Calculated properties

formula, symmetry, functional, result, observed
PbSe, "Cm, monoclinic", r2SCAN+rVV10 shifted to the HSE06 gap, static index of refraction (electronic only) 3.47; electronic dielectric constant 12.0; refractive index at 589 nm 4.51; long-wavelength birefringence 0.280; birefringence (λ = 589 nm) 0.613; direct absorption onset at α = 1 μm⁻¹ 1.53 eV, "PbSe (NaCl-type, Fm-3m): refractive index = 4.54 (at 6000 nm); PbSe (rock-salt, Fm-3m): electronic permittivity = 25.2"
SrAg2Ge2, I4/mmm, r2SCAN, interband ε_2 at 0.5 eV 23; interband ε_2 at 0.75 eV 20; interband ε_2 at 1 eV 15; interband ε_2 at 1.25 eV 10; interband ε_2 at 1.5 eV 8.1; interband ε_2 at 2 eV 7.5, -
CuGaTeSe, "I2_12_12_1, orthorhombic", r2SCAN + spin-orbit coupling, valence-band split-off energy 0.36 eV; valence-band spin splitting 0.00 meV; k-linear spin-splitting coefficient of the valence band 0.15 eV Å; CB spin splitting 0.00 meV; k-linear conduction-band spin-splitting coefficient 0.13 eV Å, -
In2SiO5, "Pnnm, orthorhombic", r2SCAN, B/G 2.42; v_l 6.02 km s⁻¹; transverse sound velocity 3.10 km s⁻¹; average sound speed v_avg 3.48 km s⁻¹; characteristic Debye temperature Θ 426 K; amorphous limit of the lattice thermal conductivity 1.2 W m⁻¹ K⁻¹, -
Pd2PtSb, "F-43m, cubic", r2SCAN, Fermi-level density of states 0.50 per eV per atom, -
La6TiGe2S14, P3, r2SCAN, zz component of the Ti electric-field-gradient tensor in its principal axis system 5.46 ×10²¹ V/m²; titanium electric field gradient (EFG) asymmetry parameter 0.00; magnitude of the Ti quadrupole coupling constant 32.6 MHz; max. NQR freq. (Ti) 6.98 MHz, -
NaTlPb2Cl8, P2/m, r2SCAN + spin-orbit coupling, valence-band spin splitting 0.00 meV; k-linear spin-splitting coefficient of the valence band 0.00 eV Å; CB spin splitting 0.00 meV; k-linear conduction-band spin-splitting coefficient 0.00 eV Å, -
BaNb2O6, "Pbam, orthorhombic", r2SCAN, electron effective mass m* 1.20 m0, -
Y3Cu5Al6, Pmmn, r2SCAN, electron occupation of the 4d subshell per yttrium atom 2.3; centroid of the occupied Y 4d PDOS (E_F = 0) -2.42 eV; electron occupation of the 3d subshell per copper atom 9.7; centroid of the occupied Cu 3d PDOS (E_F = 0) -3.62 eV; electron occupation of the 3p subshell per aluminum atom 2.5; centroid of the occupied Al 3p PDOS (E_F = 0) -3.05 eV, -
Li2MgSnCl6, "R3, rhombohedral", r2SCAN, zz component of the Mg electric-field-gradient tensor in its principal axis system 0.054 ×10²¹ V/m²; magnesium electric field gradient (EFG) asymmetry parameter 0.00; magnitude of the Mg quadrupole coupling constant 0.259 MHz; max. NQR freq. (Mg) 0.078 MHz; zz component of the Sn electric-field-gradient tensor in its principal axis system 1.34 ×10²¹ V/m²; tin electric field gradient (EFG) asymmetry parameter 0.00, -
ThRuIn, "C2/m, monoclinic", r2SCAN, electron occupation of the 5s subshell per indium atom 1.1; centroid of the occupied In 5s PDOS (E_F = 0) -6.00 eV; electron occupation of the 5p subshell per indium atom 2.0; centroid of the occupied In 5p PDOS (E_F = 0) -2.40 eV, -
V3Ru4Cu, "R-3m, rhombohedral", r2SCAN, unscreened intraband plasma energy 2.44 eV; energy of the lowest plasmon mode 10.67 eV; solar energy absorption of an opaque layer 34 %; VLT (10 nm film) 8 %; hyperbolic window width 0.00 eV; average interband dielectric loss factor ε″ over the 800–2500 nm band 58, -
Sb2OS2, "C2/m, monoclinic", r2SCAN+rVV10, m*_e (∥ layers) 2.1 m0; electron effective mass m_n* (density of states) 1.2 m0; N_c at 300 K 3.2e+19 cm⁻³; ΔE to next CB 0.23 eV; effective mass of a hole (m*_h) 1.3 m0; in-plane hole mass 1.6 m0, -
TaNiAs2, Pnma, r2SCAN, unscreened intraband plasma energy 2.77 eV; smallest principal Drude plasma energy ħω_p 2.27 eV; energy of the lowest plasmon mode 20.92 eV; solar energy absorption of an opaque layer 47 %; VLT (10 nm film) 27 %; hyperbolic window width 0.00 eV, -
BiAsO4, I41/amd, r2SCAN shifted to the HSE06 gap + spin-orbit coupling, refractive index perpendicular to the c axis at 589 nm 2.15; refractive index along the c axis at 589 nm 2.23, "BiAsO4 (β, I41/a): refractive index = 2.2 (at 589 nm, only one index listed)"
SOCl2, "P2_1/c, monoclinic", r2SCAN+rVV10 shifted to the HSE06 gap, static index of refraction (electronic only) 1.85; electronic dielectric constant 3.42; refractive index at 589 nm 1.90; long-wavelength birefringence 0.265; birefringence (λ = 589 nm) 0.295; Abbe number 24, -